Computed values

| compound | system | method | remark | estimated outward kinetic energy Ek retained by the molybdenum atom after ejection by a recoil of 8.996 eV [eV] | estimated outward kinetic energy Ek retained by the molybdenum atom after ejection by a recoil of 9.491 eV [eV] | estimated outward kinetic energy Ek retained by the molybdenum atom after ejection by a recoil of 10.17 eV [eV] |
|---|---|---|---|---|---|---|
| initially clean Mo(110) with 4.8 F atoms added per nm² | recoil ejection of Mo from the surface, θ = 0° kick along the outward normal to Mo, anchored by 10 Mo-Mo and 2 Mo-F bonds, 1.37 Å below the highest atom, 0.84 nm² cell, 0 K | r²SCAN molecular dynamics | not checked against measurements | 0.11 | 0.58 | 1.23 |